Ta2Bi2O (space group Cmmm) by r2SCAN+rVV10 -> magnetic moment 0.00 Bohr magnetons per atom
MgTeO3 (space group P-31c) by r2SCAN+rVV10 -> V/N 14.6 Å³/atom
TiMnP (space group P-62m) by r²SCAN -> formation enthalpy -1.02 eV/atom
perovskite YGaO3 (space group Pnma) by AFQMC on the volume (with the RPA's size correction and r2SCAN's curve) -> B0 (AFQMC) 198 GPa, AFQMC equilibrium volume 10.98 Å³/atom
Li2Sr2O3 (space group I4/mmm) by r²SCAN -> V/N 14.5 Å³/atom
SrSn2Sb2As2 (space group R-3m) by r²SCAN -> K0 41 GPa
Nb2Mo2O11 (space group Cm) by r²SCAN -> K0 135 GPa
Ti5W3In2 (space group Cmmm) by r²SCAN -> formation enthalpy -0.15 eV/atom
NiCuCd2Zn2 (space group C2/m) by r2SCAN+rVV10 -> V/N 14.5 Å³/atom
SnGe (space group P21/m) by r2SCANh -> magnetic moment 0.00 Bohr magnetons per atom
Cu2Mo2Te5 (space group P21/m) by r2SCAN+rVV10 -> magnetic moment 0.00 Bohr magnetons per atom
KVO3 (space group Pbcm) by G₀W₀@r2SCAN -> calculated minimum direct gap minus fundamental gap from G0W0, excluding exciton binding 0.00 eV
TiVMnC (space group I4mm) by r²SCAN -> mass density 5.82 g/cm^3, energy above the convex hull of competing phases 79 meV/atom, atomisation energy per atom 5.57 eV/atom, Fermi-level density of states 0.25 per eV per atom
NbAl2C3 (space group R-3m) by r2SCAN+rVV10 -> V/N 11.3 Å³/atom
MoSbO4 (space group Pna21) by r2SCAN+U -> V/N 13.5 Å³/atom
ThFeCH (space group P42/mmc), element: C by r2SCAN, initial state alone -> mean C 1s core-electron binding energy (CEBE) neglecting final-state effects 283.47 eV, range of initial-state C 1s binding energies across sites 0.00 eV
Mn3Ni3N2 (space group C2) by r²SCAN -> spin-phonon shift at the Brillouin zone centre 98 1/cm, lowest zone-center optical mode frequency found in either magnetic configuration 86 1/cm
Ni2OH2 (space group P1) by r2SCAN+rVV10 -> formation enthalpy -0.59 eV/atom
Tl2NiGeO5 (space group P21/m) by r2SCAN+U -> V/N 14.6 Å³/atom
NiScSbO5 (space group Cc) by r2SCAN+U -> mass density 5.49 g/cm^3
TiSnSi (space group P4/nmm) by r²SCAN -> V/N 18.2 Å³/atom
Ra2BiAlO6 (space group Fm-3m) by HSE06 -> calculated minimum vertical gap between the valence and conduction bands 0.74 eV
Ba3YInSb4 (space group C2) by r²SCAN -> calculated minimum vertical gap between the valence and conduction bands 1.31 eV
V5Ru3B12 (10-14) (space group P-6m2) by r²SCAN -> surface energy γ 2.61 J/m2